Calculated properties

* monoclinic C$_5$FeO$_5$ (C2/c): HSE06 hybrid DFT (remark: doubtful: it includes the strain energy of another functional's geometry) ΔE$_f$ -0.63 eV/atom
* monoclinic gallium arsenide GaAs (P2/m): RPA@r²SCAN (remark: doubtful: it includes the strain energy of another functional's geometry) ΔE$_f$ 0.27 eV/atom; vs experiment: GaAs (F-43m): formation enthalpy -0.368 eV/atom (298 K)